Hf$_3$B$_2$N (P-3m1) (under uniaxial strain of +1.2% in the [0001] direction) was studied in PET-OMat-S (machine-learned potential), where its elastic strain energy equals 1.364 meV atom⁻¹ and its axial stress under uniaxial loading (tensile positive) equals 2.736 GPa.
Within EAM (force field), Ta (Im-3m) (-0.5% biaxial strain in the (111) plane) is found to have an elastic strain energy of 0.868 meV atom⁻¹ and a half-trace of the in-plane stress tensor (compression negative) of -1.534 GPa.
Within EAM (force field), AuFe$_4$Mo (F-43m) ((001) biaxial strain, ε = -2%) is found to have an elastic strain energy of 9.937 meV atom⁻¹ and a half-trace of the in-plane stress tensor (compression negative) of -6.160 GPa.
Within PET-OMat-S (machine-learned potential), Sc$_3$S$_4$ (C2/m) (-2.25% (010) biaxial strain, out-of-plane dimension fixed) is found to have an elastic strain energy of 10.71 meV atom⁻¹ and a half-trace of the in-plane stress tensor (compression negative) of -3.974 GPa.
Within SevenNet-0 (machine-learned potential), In2GaAs3 (C2/m) (+1% biaxial strain in the (001) plane) (remark: doubtful: this method may have relaxed the cell to another structure than the given one) is found to have an elastic strain energy of 1.021 meV atom⁻¹ and a half-trace of the in-plane stress tensor (compression negative) of 0.668 GPa.
Within PET-OMAD-S (machine-learned potential), Ag$_2$GeSSe$_2$ (Cmc2$_1$) ((001) biaxial strain, ε = +1.2%) is found to have an elastic strain energy of 1.794 meV atom⁻¹ and a half-trace of the in-plane stress tensor (compression negative) of 0.994 GPa.
Ga$_2$In$_4$P$_5$As (P3m1) (under uniaxial strain of +3% in the [1-100] direction) was studied in PET-MAD-S 1.6 (machine-learned potential), where its elastic strain energy equals 5.831 meV atom⁻¹ and its axial stress under uniaxial loading (tensile positive) equals 2.619 GPa.
NiPt$_4$Fe$_5$ (P4/mmm) (under uniaxial strain of -0.75% in the [001] direction) was studied in r2SCAN (remark: doubtful), where its elastic strain energy equals 0.548 meV atom⁻¹.
Within mBEEF, Ba$_6$SiGeO$_2$ (I-42m) (under uniaxial strain of -3% in the [110] direction) is found to have an elastic strain energy of 6.022 meV atom⁻¹ and an axial stress under uniaxial loading (tensile positive) of -1.893 GPa.
N-Nb$_2$O$_5$ ((001) biaxial strain, ε = -1%) was studied in r2SCAN, where its elastic strain energy equals 3.582 meV atom⁻¹ and its half-trace of the in-plane stress tensor (compression negative) equals -4.074 GPa.
ScTe (P6$_3$/mmc) ((10-10) biaxial strain, ε = +0.75%) was studied in MACE-MPA-0 (machine-learned potential), where its elastic strain energy equals 0.852 meV atom⁻¹ and its half-trace of the in-plane stress tensor (compression negative) equals 0.711 GPa.
Within MACE-MPA-0 (machine-learned potential), Au$_2$Cr (I4/mmm) (+2.4% strain along [001], no Poisson relaxation) is found to have an elastic strain energy of 5.441 meV atom⁻¹ and an axial stress under uniaxial loading (tensile positive) of 3.898 GPa.
double perovskite ZnUBa$_2$O$_6$ ((001) biaxial strain, ε = +4.5%) was studied in PBEsol+SOC, where its elastic strain energy equals 24.43 meV atom⁻¹ and its half-trace of the in-plane stress tensor (compression negative) equals 5.402 GPa.
Within SevenNet-l3i5+D3(BJ) (machine-learned potential), Sb$_4$Te$_3$ (R-3m) ((0001) biaxial strain, ε = -0.75%) is found to have an elastic strain energy of 0.520 meV atom⁻¹ and a half-trace of the in-plane stress tensor (compression negative) of -0.357 GPa.
GaRh (P2$_1$3) ((001) biaxial strain, ε = +1%) was studied in r2SCAN, where its elastic strain energy equals 2.264 meV atom⁻¹ and its half-trace of the in-plane stress tensor (compression negative) equals 2.756 GPa.
Within r2SCAN, Mo3Te4 (R-3) (-0.8% biaxial strain in the (11-20) plane) is found to have an elastic strain energy of 0.553 meV atom⁻¹ and a half-trace of the in-plane stress tensor (compression negative) of -0.450 GPa.
BiAs$_7$S$_{12}$ (Pm) ((010) biaxial strain, ε = -0.8%) was studied in PET-OMAD-S+D3(BJ) (machine-learned potential), where its elastic strain energy equals 0.462 meV atom⁻¹ and its half-trace of the in-plane stress tensor (compression negative) equals -0.508 GPa.
Within HSE06, Ir$_7$Cu (Fm-3m) ((001) biaxial strain, ε = -3%) is found to have an elastic strain energy of 50.72 meV atom⁻¹ and a half-trace of the in-plane stress tensor (compression negative) of -20.11 GPa.
Within MACE-MPA-0 (machine-learned potential), Cu$_4$MnS$_5$ (I-4) (+2% (001) biaxial strain, out-of-plane dimension fixed) is found to have an elastic strain energy of 6.396 meV atom⁻¹ and a half-trace of the in-plane stress tensor (compression negative) of 2.746 GPa.
Within r2SCAN, Cr$_2$SrKRbO$_8$ (R3m) ((0001) biaxial strain, ε = +1.5%) is found to have an elastic strain energy of 1.675 meV atom⁻¹ and a half-trace of the in-plane stress tensor (compression negative) of 1.133 GPa.
Within PET-OMat-S (machine-learned potential), VPd4Au3 (Fmmm) (-3% biaxial strain in the (001) plane, other dimensions held) is found to have an elastic strain energy of 32.75 meV atom⁻¹ and a half-trace of the in-plane stress tensor (compression negative) of -11.93 GPa.
Within rVV10, Zn$_2$MgCl$_6$ (C2/m) (-2.25% (001) biaxial strain, out-of-plane dimension fixed) is found to have an elastic strain energy of 5.549 meV atom⁻¹ and a half-trace of the in-plane stress tensor (compression negative) of -1.921 GPa.
MgHg3Se4 (Pc) (+2% uniaxial strain along [001]) was studied in PBEsol, where its elastic strain energy equals 1.374 meV atom⁻¹ and its axial stress under uniaxial loading (tensile positive) equals 0.821 GPa.
BeNaAs (P6$_3$/mmc) ((10-10) biaxial strain, ε = -1%) was studied in LDA, where its elastic strain energy equals 1.331 meV atom⁻¹ and its half-trace of the in-plane stress tensor (compression negative) equals -1.234 GPa.
Within MACE-MPA-0 (machine-learned potential), PdPtHf$_4$ (P4/mmm) ((001) biaxial strain, ε = +1.5%) is found to have an elastic strain energy of 4.373 meV atom⁻¹ and a half-trace of the in-plane stress tensor (compression negative) of 2.482 GPa.
Ga$_2$LaAg$_3$O$_6$ (C2/m) (under uniaxial strain of +1% in the [100] direction) was studied in PBEsol, where its elastic strain energy equals 0.595 meV atom⁻¹ and its axial stress under uniaxial loading (tensile positive) equals 1.382 GPa.
ordered RuAs$_{1.5}$P$_{0.5}$ (Pm) ((001) biaxial strain, ε = -2.4%) was studied in PBEsol, where its elastic strain energy equals 24.63 meV atom⁻¹ and its half-trace of the in-plane stress tensor (compression negative) equals -10.42 GPa.
NbHf$_3$CN$_3$ (Amm2) ((001) biaxial strain, ε = -1.5%) was studied in PET-OMAD-S (machine-learned potential), where its elastic strain energy equals 10.67 meV atom⁻¹ and its half-trace of the in-plane stress tensor (compression negative) equals -10.36 GPa.
Zn$_3$HgS$_2$Se$_2$ (R3m) ((0001) biaxial strain, ε = +2%) was studied in PBEsol, where its elastic strain energy equals 5.967 meV atom⁻¹ and its half-trace of the in-plane stress tensor (compression negative) equals 2.193 GPa.
Zn$_3$AuCd$_2$ (R-3m) ((0001) biaxial strain, ε = +2%) was studied in r2SCAN (remark: doubtful), where its elastic strain energy equals 4.627 meV atom⁻¹.
V$_2$TiHfN$_4$ (Pmm2) (+1.6% strain along [001], no Poisson relaxation) was studied in PET-OMat-S (machine-learned potential), where its elastic strain energy equals 3.383 meV atom⁻¹ and its axial stress under uniaxial loading (tensile positive) equals 6.448 GPa.
Within PET-OMat-S (machine-learned potential), Fe5Co2Ni (I4/mmm) (-2% biaxial strain in the (001) plane) is found to have an elastic strain energy of 4.260 meV atom⁻¹ and a half-trace of the in-plane stress tensor (compression negative) of -2.853 GPa.